Relaxed structures from a DFT study of an adlayer of NH3 on Al-terminated NiAl(100)

They can include metastable forms and reference structures, such as a clean host or a free molecule. Learned potentials proposed many of the starting structures, and made any amorphous part.

A slab (Al48H24N8Ni36), relaxed in rev-vdW-DF2 with the first 48 atoms held:
116
Lattice="10.3862 0 0 -3.9947 9.5872 0 0 0 25" pbc="T T F"
Al 1.997 0.4 6
Al 5.992 1.198 6
Al -0.399 1.997 6
Al 3.595 2.796 6
Al 7.59 3.595 6
Al 1.198 4.394 6
Al 5.193 5.193 6
Al -1.198 5.992 6
Al 2.796 6.791 6
Al 6.791 7.59 6
Al 0.399 8.389 6
Al 4.394 9.188 6
Ni 0 0 7.44
Ni 3.995 0.799 7.44
Ni 7.989 1.598 7.44
Ni 1.598 2.397 7.44
Ni 5.593 3.196 7.44
Ni -0.799 3.995 7.44
Ni 3.196 4.794 7.44
Ni 7.19 5.593 7.44
Ni 0.799 6.392 7.44
Ni 4.794 7.19 7.44
Ni -1.598 7.989 7.44
Ni 2.397 8.788 7.44
Al 1.997 0.4 8.881
Al 5.992 1.198 8.881
Al -0.399 1.997 8.881
Al 3.595 2.796 8.881
Al 7.59 3.595 8.881
Al 1.198 4.394 8.881
Al 5.193 5.193 8.881
Al -1.198 5.992 8.881
Al 2.796 6.791 8.881
Al 6.791 7.59 8.881
Al 0.399 8.389 8.881
Al 4.394 9.188 8.881
Ni 0 0 10.321
Ni 3.995 0.799 10.321
Ni 7.989 1.598 10.321
Ni 1.598 2.397 10.321
Ni 5.593 3.196 10.321
Ni -0.799 3.995 10.321
Ni 3.196 4.794 10.321
Ni 7.19 5.593 10.321
Ni 0.799 6.392 10.321
Ni 4.794 7.19 10.321
Ni -1.598 7.989 10.321
Ni 2.397 8.788 10.321
Al 1.978 0.383 11.732
Al 5.992 1.199 11.745
Al 3.59 2.805 11.719
Al 7.585 3.593 11.743
Al -1.193 5.994 11.743
Al 2.801 6.782 11.719
Al 0.4 8.388 11.745
Al 4.413 9.204 11.732
Al -0.406 1.994 11.751
Al 1.187 4.38 11.755
Al 5.205 5.207 11.755
Al 6.797 7.594 11.751
Ni 3.945 0.822 13.142
Ni 2.447 8.765 13.142
Ni 1.602 2.353 13.221
Ni 5.581 3.205 13.195
Ni -0.831 3.985 13.245
Ni 3.196 4.794 13.172
Ni 7.222 5.602 13.245
Ni 0.81 6.382 13.195
Ni 4.79 7.234 13.221
Ni 0 0 13.315
Ni 7.971 1.601 13.269
Ni -1.58 7.986 13.269
Al 3.603 2.821 14.54
Al 2.789 6.766 14.54
Al 0.485 8.423 14.549
Al 2.035 0.389 14.562
Al 5.907 1.164 14.55
Al -0.403 2.007 14.566
Al 7.547 3.593 14.568
Al 1.215 4.356 14.578
Al 5.176 5.231 14.578
Al -1.155 5.994 14.567
Al 6.794 7.58 14.566
Al 4.357 9.198 14.562
N 2.409 0.317 16.64
N -0.24 2.166 16.646
N 3.726 3.026 16.589
N 7.218 3.598 16.638
N -0.825 5.989 16.638
N 2.665 6.561 16.589
N 6.631 7.422 16.646
N 3.984 9.271 16.641
H 3.433 0.08 16.655
H 0.433 2.985 16.718
H 4.29 3.908 16.673
H 6.428 4.297 16.7
H -0.034 5.29 16.699
H 2.101 5.679 16.673
H 5.958 6.605 16.72
H 2.961 9.512 16.656
H 6.814 2.671 16.88
H -0.421 6.915 16.879
H 2.805 3.234 17.019
H 3.586 6.352 17.019
H 8.449 0.453 17.134
H 4.238 2.28 17.088
H 2.153 7.306 17.089
H 6.231 8.229 17.149
H -2.052 9.132 17.132
H 2.27 1.157 17.219
H 0.162 1.361 17.151
H 9.302 2.441 17.167
H -2.911 7.147 17.167
H 4.119 8.429 17.219
H 7.91 3.853 17.361
H -1.517 5.734 17.362

A slab (Al48H24N8Ni36), relaxed in rev-vdW-DF2 with the first 48 atoms held:
116
Lattice="10.3862 0 0 -3.9947 9.5872 0 0 0 25" pbc="T T F"
Al 1.997 0.4 6
Al 5.992 1.198 6
Al -0.399 1.997 6
Al 3.595 2.796 6
Al 7.59 3.595 6
Al 1.198 4.394 6
Al 5.193 5.193 6
Al -1.198 5.992 6
Al 2.796 6.791 6
Al 6.791 7.59 6
Al 0.399 8.389 6
Al 4.394 9.188 6
Ni 0 0 7.44
Ni 3.995 0.799 7.44
Ni 7.989 1.598 7.44
Ni 1.598 2.397 7.44
Ni 5.593 3.196 7.44
Ni -0.799 3.995 7.44
Ni 3.196 4.794 7.44
Ni 7.19 5.593 7.44
Ni 0.799 6.392 7.44
Ni 4.794 7.19 7.44
Ni -1.598 7.989 7.44
Ni 2.397 8.788 7.44
Al 1.997 0.4 8.881
Al 5.992 1.198 8.881
Al -0.399 1.997 8.881
Al 3.595 2.796 8.881
Al 7.59 3.595 8.881
Al 1.198 4.394 8.881
Al 5.193 5.193 8.881
Al -1.198 5.992 8.881
Al 2.796 6.791 8.881
Al 6.791 7.59 8.881
Al 0.399 8.389 8.881
Al 4.394 9.188 8.881
Ni 0 0 10.321
Ni 3.995 0.799 10.321
Ni 7.989 1.598 10.321
Ni 1.598 2.397 10.321
Ni 5.593 3.196 10.321
Ni -0.799 3.995 10.321
Ni 3.196 4.794 10.321
Ni 7.19 5.593 10.321
Ni 0.799 6.392 10.321
Ni 4.794 7.19 10.321
Ni -1.598 7.989 10.321
Ni 2.397 8.788 10.321
Al 1.995 0.386 11.744
Al 5.99 1.182 11.734
Al -0.411 1.991 11.744
Al 3.581 2.788 11.719
Al 7.58 3.597 11.74
Al 1.198 4.388 11.745
Al 5.203 5.201 11.747
Al -1.183 6.004 11.725
Al 2.802 6.792 11.737
Al 6.791 7.613 11.736
Al 4.398 9.191 11.743
Al 0.403 8.395 11.775
Ni 3.98 0.811 13.245
Ni 1.58 2.354 13.213
Ni 5.557 3.163 13.153
Ni -0.817 3.998 13.176
Ni 3.214 4.783 13.171
Ni 7.229 5.655 13.153
Ni 0.813 6.393 13.202
Ni 4.797 7.2 13.248
Ni 2.42 8.769 13.244
Ni 0 0.012 13.307
Ni 7.958 1.609 13.251
Ni -1.581 7.988 13.264
Al 3.58 2.823 14.529
Al 7.533 3.673 14.536
Al 1.197 4.351 14.544
Al 4.388 9.198 14.539
Al 2.006 0.397 14.569
Al 5.972 1.209 14.552
Al -0.442 2.034 14.569
Al 5.241 5.17 14.57
Al -1.16 5.976 14.551
Al 2.801 6.723 14.563
Al 6.798 7.576 14.553
Al 0.437 8.398 14.66
N 2.117 0.385 16.649
N 6.064 1.593 16.606
N -0.447 2.292 16.638
N 3.549 3.192 16.611
H -0.097 5.149 16.621
H 1.968 5.617 16.615
N -0.944 5.78 16.604
N 2.541 6.504 16.618
N 6.841 7.273 16.645
N 4.151 8.957 16.61
H 5.9 2.611 16.705
H 2.584 3.594 16.727
H 4.221 3.987 16.726
H 6.424 6.313 16.739
H 0.291 3.037 16.768
H 4.445 7.994 16.819
H 3.141 8.986 16.828
H -0.983 9.46 16.847
H 9.031 2.736 16.877
H 6.991 1.463 17.026
H -2.585 7.238 17.007
H 1.935 7.243 17.026
H 5.38 1.03 17.149
H 2.175 1.315 17.083
H -1.701 5.289 17.105
H -0.659 6.653 17.085
H -2.636 9.483 17.145
H 3.367 6.321 17.211
H -0.277 1.528 17.317
H 6.326 7.886 17.294
H 4.647 9.575 17.277
H 3.724 2.521 17.372

A slab (Al48H24N8Ni36), relaxed in rev-vdW-DF2 with the first 48 atoms held:
116
Lattice="10.3862 0 0 -3.9947 9.5872 0 0 0 25" pbc="T T F"
Al 1.997 0.4 6
Al 5.992 1.198 6
Al -0.399 1.997 6
Al 3.595 2.796 6
Al 7.59 3.595 6
Al 1.198 4.394 6
Al 5.193 5.193 6
Al -1.198 5.992 6
Al 2.796 6.791 6
Al 6.791 7.59 6
Al 0.399 8.389 6
Al 4.394 9.188 6
Ni 0 0 7.44
Ni 3.995 0.799 7.44
Ni 7.989 1.598 7.44
Ni 1.598 2.397 7.44
Ni 5.593 3.196 7.44
Ni -0.799 3.995 7.44
Ni 3.196 4.794 7.44
Ni 7.19 5.593 7.44
Ni 0.799 6.392 7.44
Ni 4.794 7.19 7.44
Ni -1.598 7.989 7.44
Ni 2.397 8.788 7.44
Al 1.997 0.4 8.881
Al 5.992 1.198 8.881
Al -0.399 1.997 8.881
Al 3.595 2.796 8.881
Al 7.59 3.595 8.881
Al 1.198 4.394 8.881
Al 5.193 5.193 8.881
Al -1.198 5.992 8.881
Al 2.796 6.791 8.881
Al 6.791 7.59 8.881
Al 0.399 8.389 8.881
Al 4.394 9.188 8.881
Ni 0 0 10.321
Ni 3.995 0.799 10.321
Ni 7.989 1.598 10.321
Ni 1.598 2.397 10.321
Ni 5.593 3.196 10.321
Ni -0.799 3.995 10.321
Ni 3.196 4.794 10.321
Ni 7.19 5.593 10.321
Ni 0.799 6.392 10.321
Ni 4.794 7.19 10.321
Ni -1.598 7.989 10.321
Ni 2.397 8.788 10.321
Al 1.996 0.402 11.738
Al 5.983 1.202 11.732
Al 7.599 3.591 11.732
Al 1.199 4.392 11.738
Al 5.192 5.195 11.737
Al -1.208 5.995 11.732
Al 0.408 8.386 11.732
Al 4.395 9.185 11.737
Al -0.406 2.002 11.754
Al 3.601 2.791 11.754
Al 2.79 6.796 11.753
Al 6.797 7.585 11.753
Ni 0 0 13.188
Ni 3.982 0.777 13.235
Ni 7.963 1.58 13.226
Ni 1.597 2.397 13.203
Ni 5.617 3.212 13.226
Ni -0.786 4.014 13.235
Ni 3.196 4.793 13.188
Ni 7.178 5.57 13.234
Ni 0.773 6.375 13.226
Ni 4.793 7.19 13.201
Ni -1.573 8.005 13.226
Ni 2.409 8.809 13.234
Al 5.972 1.207 14.534
Al 7.609 3.584 14.534
Al -1.218 6 14.533
Al 0.418 8.379 14.534
Al 1.979 0.405 14.581
Al -0.408 1.99 14.563
Al 3.603 2.802 14.562
Al 1.217 4.389 14.581
Al 5.176 5.201 14.581
Al 2.788 6.785 14.561
Al 6.799 7.596 14.56
Al 4.412 9.18 14.581
N 1.797 0.583 16.636
N 5.694 1.403 16.639
N 7.874 3.374 16.641
N 1.395 4.204 16.635
N 4.985 5.371 16.636
N -1.5 6.202 16.639
N 0.688 8.161 16.642
N 4.599 9.003 16.635
H 0.902 1.121 16.731
H 5.431 2.401 16.739
H 8.124 2.371 16.728
H 2.29 3.667 16.731
H 4.095 5.918 16.728
H -1.746 7.204 16.738
H 0.92 7.155 16.728
H 5.49 8.459 16.729
H 4.812 0.937 16.885
H 8.758 3.825 16.905
H -2.394 5.753 16.877
H 1.583 8.596 16.897
H 2.542 1.161 17.065
H 0.649 3.62 17.056
H 4.838 4.481 17.143
H 5.731 5.937 17.079
H 3.852 8.432 17.07
H 8.734 0.302 17.15
H 1.521 5.085 17.162
H -2.33 9.285 17.155
H 6.395 1.155 17.362
H 7.166 3.617 17.359
H -0.809 5.942 17.367
H -0.01 8.416 17.365

A slab (Al48H27N9Ni36), relaxed in rev-vdW-DF2 with the first 48 atoms held:
120
Lattice="10.3862 0 0 -3.9947 9.5872 0 0 0 25" pbc="T T F"
Al 1.997 0.4 6
Al 5.992 1.198 6
Al -0.399 1.997 6
Al 3.595 2.796 6
Al 7.59 3.595 6
Al 1.198 4.394 6
Al 5.193 5.193 6
Al -1.198 5.992 6
Al 2.796 6.791 6
Al 6.791 7.59 6
Al 0.399 8.389 6
Al 4.394 9.188 6
Ni 0 0 7.44
Ni 3.995 0.799 7.44
Ni 7.989 1.598 7.44
Ni 1.598 2.397 7.44
Ni 5.593 3.196 7.44
Ni -0.799 3.995 7.44
Ni 3.196 4.794 7.44
Ni 7.19 5.593 7.44
Ni 0.799 6.392 7.44
Ni 4.794 7.19 7.44
Ni -1.598 7.989 7.44
Ni 2.397 8.788 7.44
Al 1.997 0.4 8.881
Al 5.992 1.198 8.881
Al -0.399 1.997 8.881
Al 3.595 2.796 8.881
Al 7.59 3.595 8.881
Al 1.198 4.394 8.881
Al 5.193 5.193 8.881
Al -1.198 5.992 8.881
Al 2.796 6.791 8.881
Al 6.791 7.59 8.881
Al 0.399 8.389 8.881
Al 4.394 9.188 8.881
Ni 0 0 10.321
Ni 3.995 0.799 10.321
Ni 7.989 1.598 10.321
Ni 1.598 2.397 10.321
Ni 5.593 3.196 10.321
Ni -0.799 3.995 10.321
Ni 3.196 4.794 10.321
Ni 7.19 5.593 10.321
Ni 0.799 6.392 10.321
Ni 4.794 7.19 10.321
Ni -1.598 7.989 10.321
Ni 2.397 8.788 10.321
Al 1.971 0.358 11.711
Al 5.988 1.209 11.742
Al 3.604 2.818 11.716
Al 5.223 5.225 11.749
Al 2.799 6.804 11.735
Al -0.426 1.989 11.766
Al 7.601 3.607 11.754
Al 1.197 4.394 11.751
Al -1.197 5.99 11.773
Al 6.794 7.571 11.776
Al 0.395 8.366 11.76
Al 4.4 9.192 11.75
Ni 3.927 0.793 13.087
Ni 1.596 2.332 13.086
Ni 7.948 1.606 13.248
Ni 5.615 3.259 13.194
Ni 3.243 4.855 13.161
Ni 2.404 8.793 13.183
Ni -0.805 3.987 13.256
Ni 0.819 6.367 13.255
Ni 4.778 7.228 13.339
Ni -1.595 7.97 13.304
Ni 6.387 9.559 13.262
Ni 7.257 5.568 13.384
Al 2.018 0.436 14.548
Al 5.838 1.215 14.538
Al 3.584 2.816 14.466
Al -0.344 1.991 14.635
Al 7.587 3.531 14.617
Al 1.279 4.261 14.553
Al 5.198 5.199 14.589
Al -1.1 5.969 14.636
Al 2.766 6.794 14.566
Al 6.795 7.582 14.6
Al 0.427 8.47 14.608
Al 4.345 9.244 14.575
N 2.284 0.757 16.585
H 2.717 1.705 16.606
N 4.878 4.813 16.621
N 2.497 6.761 16.64
N 4.057 9.437 16.645
H 7.042 0.087 16.73
N 7.745 3.42 16.683
H 3.892 4.47 16.652
N -0.941 6.066 16.707
N 6.813 7.949 16.669
H 8.682 2.972 16.782
H -0.453 6.979 16.831
H 1.79 7.511 16.814
H 6.448 8.914 16.765
H 8.609 0.684 16.915
H 5.424 4.006 16.95
H 2.042 5.856 16.861
H 2.983 0.099 16.979
H -2.633 7.967 17.088
H 1.436 0.819 17.168
H 7.058 2.828 17.197
H 7.777 4.315 17.188
H -0.371 5.335 17.2
H -1.822 6.135 17.238
H 5.001 5.568 17.326
H 3.278 6.888 17.307
H 6.228 7.342 17.273
H 4.271 8.687 17.324
H 5.201 1.439 17.535
H 0.537 3.256 17.489
N 5.595 1.98 18.324
N 0.488 3.926 18.278
H 1.449 4.036 18.621
H 4.806 2.442 18.79
H 5.97 1.298 18.994
H -0.045 3.473 19.03

A slab (Al48H27N9Ni36), relaxed in rev-vdW-DF2 with the first 48 atoms held:
120
Lattice="10.3862 0 0 -3.9947 9.5872 0 0 0 25" pbc="T T F"
Al 1.997 0.4 6
Al 5.992 1.198 6
Al -0.399 1.997 6
Al 3.595 2.796 6
Al 7.59 3.595 6
Al 1.198 4.394 6
Al 5.193 5.193 6
Al -1.198 5.992 6
Al 2.796 6.791 6
Al 6.791 7.59 6
Al 0.399 8.389 6
Al 4.394 9.188 6
Ni 0 0 7.44
Ni 3.995 0.799 7.44
Ni 7.989 1.598 7.44
Ni 1.598 2.397 7.44
Ni 5.593 3.196 7.44
Ni -0.799 3.995 7.44
Ni 3.196 4.794 7.44
Ni 7.19 5.593 7.44
Ni 0.799 6.392 7.44
Ni 4.794 7.19 7.44
Ni -1.598 7.989 7.44
Ni 2.397 8.788 7.44
Al 1.997 0.4 8.881
Al 5.992 1.198 8.881
Al -0.399 1.997 8.881
Al 3.595 2.796 8.881
Al 7.59 3.595 8.881
Al 1.198 4.394 8.881
Al 5.193 5.193 8.881
Al -1.198 5.992 8.881
Al 2.796 6.791 8.881
Al 6.791 7.59 8.881
Al 0.399 8.389 8.881
Al 4.394 9.188 8.881
Ni 0 0 10.321
Ni 3.995 0.799 10.321
Ni 7.989 1.598 10.321
Ni 1.598 2.397 10.321
Ni 5.593 3.196 10.321
Ni -0.799 3.995 10.321
Ni 3.196 4.794 10.321
Ni 7.19 5.593 10.321
Ni 0.799 6.392 10.321
Ni 4.794 7.19 10.321
Ni -1.598 7.989 10.321
Ni 2.397 8.788 10.321
Al 1.999 0.407 11.741
Al 5.986 1.185 11.739
Al 7.597 3.6 11.741
Al 1.185 4.374 11.719
Al 2.81 6.812 11.723
Al 6.781 7.579 11.739
Al -0.406 1.987 11.769
Al 3.601 2.8 11.755
Al 5.197 5.195 11.76
Al -1.198 5.998 11.755
Al 0.4 8.394 11.76
Al 4.399 9.194 11.751
Ni 3.989 0.815 13.24
Ni 7.949 1.61 13.248
Ni 1.609 2.383 13.211
Ni 5.628 3.173 13.186
Ni -0.816 4 13.211
Ni 3.149 4.828 13.151
Ni 7.207 5.593 13.241
Ni 0.848 6.362 13.151
Ni -1.633 8.013 13.186
Ni -3.968 9.555 13.248
Ni 4.796 7.195 13.268
Ni 2.4 8.792 13.268
Al 1.179 4.365 14.538
Al 2.793 6.786 14.545
Al 2.026 0.408 14.596
Al 5.962 1.198 14.565
Al -0.41 1.981 14.591
Al 3.604 2.892 14.588
Al 7.587 3.625 14.596
Al 5.157 5.143 14.578
Al -1.114 6.037 14.589
Al 6.802 7.562 14.565
Al 0.367 8.337 14.578
Al 4.406 9.206 14.555
N 1.999 0.626 16.632
N 5.651 1.265 16.627
N 7.8 3.683 16.632
N 1.062 4.188 16.59
N 2.714 6.671 16.596
N 6.983 7.299 16.627
N 4.522 9.378 16.64
H 9.104 0.674 16.699
H 4.831 1.921 16.658
H 0.483 3.32 16.686
H -2.484 6.793 16.657
H 2.615 1.451 16.775
H 8.326 4.569 16.773
H 5.304 0.333 16.913
H 1.042 0.95 16.884
H 8.467 2.925 16.883
H 3.156 5.785 16.9
H 6.255 6.62 16.912
H 1.725 6.738 16.898
H 1.971 4.003 17.047
H 0.541 4.956 17.048
H 3.217 7.427 17.074
H 5.02 8.637 17.151
H 3.646 9.554 17.152
H 6.332 1.61 17.317
H 6.99 3.691 17.286
H -3.346 8.059 17.318
H -1.678 9.466 17.285
H 4.783 4.034 17.704
H -0.518 7.557 17.703
N 5.403 3.889 18.522
N -0.889 8.074 18.521
H 5.461 4.792 19.006
H -0.077 8.477 19.002
H 4.913 3.248 19.157
H -1.29 7.376 19.158
